Computed values

| Crystal | Space group | Method | Remark | Result |
|---|---|---|---|---|
| ScMnRh₂ | No. 225 | r²SCAN | - | mean Bader charge on scandium atoms 1.58 e; mean Bader charge on manganese atoms 0.69 e; mean Bader charge on rhodium atoms -1.13 e |
| SrHf₃As₄ | No. 194 | r²SCAN | - | dNN(Hf–As) 2.71 Å; dNN(Sr–As) 3.07 Å |
| Mn₅Co₆Sb | No. 71 | r²SCAN | - | stiffness matrix element C44 144 GPa; stiffness matrix element C55 78.0 GPa; stiffness matrix element C66 150 GPa |
| Sr₂ZnAsP | No. 36 | HSE06 | - | computed band-gap energy 1.5 eV |
| BaMnS₂ | No. 129 | r²SCAN | - | mean Mn spin magnetic moment including the spin polarization it induces 4.79 μ_B |
| ordered NaAlTe₁.₅S₀.₅ | No. 5 | HSE06 | - | computed band-gap energy 3.2 eV |
| Ba2InZrO6 | Fm-3m | r²SCAN | - | unscreened Drude plasma energy 2.15 eV; energy of the lowest-lying plasmon 1.38 eV; transparency bandwidth above the plasmon resonance 4.44 eV; solar energy absorption of an opaque layer 76 %; VLT (10 nm film) 97 %; mean ε2 over 800–2500 nm (interband only, no Drude term) 1.7 |
| KAgPuBr₅ | No. 15 | r2SCAN+U | - | E_above_hull 40 meV atom⁻¹; density ρ 4.49 g/cm^3 |
| Cs₃AtO₄ | No. 44 | r2SCAN+SOC | - | valence-band spin-splitting energy 7 meV; linear spin-splitting coefficient for holes 0.24 eV Å; conduction-band spin splitting 76 meV |
| ScPd₅Te | No. 123 | r²SCAN | - | stiffness matrix element C11 176 GPa; stiffness matrix element C12 105 GPa; stiffness matrix element C13 125 GPa; stiffness matrix element C33 165 GPa; stiffness matrix element C44 62.8 GPa; stiffness matrix element C66 56.1 GPa |
| LaNdAl₂O₆ | No. 44 | HSE06 | 4f levels left out | computed band-gap energy 5.2 eV |
| La2CuIn7 | P4mm | r²SCAN | - | resistivity–mean free path product along the worst axis 56.8 ×10⁻¹⁶ Ω m² |
| TiRhCuAl | F-43m | r²SCAN | - | K0 179 GPa |
| Nb₂FePtSn₂ | No. 122 | r²SCAN | - | dE_g/dP 2.4 meV/GPa; computed V(dE_g/dV) -0.41 eV; computed volume deformation potential of the minimum direct band gap -0.53 eV; bulk modulus 171 GPa |
| C18H28N2O2 | P-1 | r2SCAN+rVV10 | - | me* 2.80 mₑ |
| AlCrSe₃ | No. 36 | r2SCAN+rVV10 shifted to the HSE06 gap | - | computed absorption edge offset above Eg 0.45 eV; energy at which direct absorption first reaches 10 per micrometre 2.08 eV; linear absorption coefficient (direct transitions, 589 nm) 11 per μm; theoretical maximum power conversion efficiency of a 0.5 μm thick solar cell from direct absorption 19.9 % |